antiperovskite Mn<sub>4</sub>N in Pm-3m, +0.5% uniaxial strain along [001] / GGA-PBEsol (remark: doubtful) / DOS near E<sub>F</sub> (about ±0.2 eV) 0.938 states/eV per atom / spin polarization near the Fermi level 60.83 % / maximum local spin moment 3.067 Bohr magnetons / energy relative to the unstrained structure 0.113 meV/atom / uniaxial stress (tension positive) 1.327 GPa; vs experimental value: unstrained Mn4N (Pm-3m): ordered moment = 4 μB (for Mn, corner site)
Ba<sub>2</sub>YZrO<sub>6</sub> in C2/m, +1.2% biaxial strain in the (001) plane / optB86b-vdW / DOS near E<sub>F</sub> (about ±0.2 eV) 1.046 states/eV per atom
SrNi<sub>3</sub>ZnAl in P2/m / DFT-LDA / DOS near E<sub>F</sub> (about ±0.2 eV) 0.571 states/eV per atom
MnIrRhSn in Pmmm, on the lattice of MnCoIrSn / r²SCAN (remark: doubtful: it relaxed to a cell whose proportions differ from the given one's by over 8%) / DOS near E<sub>F</sub> (about ±0.2 eV) 0.289 states/eV per atom / average electron speed at the Fermi level 4.109 10⁵ m/s / spin polarization near the Fermi level 32.11 % / maximum local spin moment 4.054 Bohr magnetons
La3Zn2Ga in P4/mmm, +0.75% biaxial strain in the (100) plane / rMS-RPBEl / DOS near E<sub>F</sub> (about ±0.2 eV) 1.071 states/eV per atom
WRuRhPt in Pmmm / r²SCAN / DOS near E<sub>F</sub> (about ±0.2 eV) 0.755 states/eV per atom / average electron speed at the Fermi level 3.960 10⁵ m/s / ħω_p (directional average) 5.379 eV / bulk resistivity × MFP, directional mean 8.530 10⁻¹⁶ Ω m²
CaScRh2 in P4/mmm / r²SCAN (remark: doubtful) / DOS near E<sub>F</sub> (about ±0.2 eV) 0.388 states/eV per atom / average electron speed at the Fermi level 6.584 10⁵ m/s
ZrAuCl6 in P-1 / DFT-LDA / DOS near E<sub>F</sub> (about ±0.2 eV) 0.563 states/eV per atom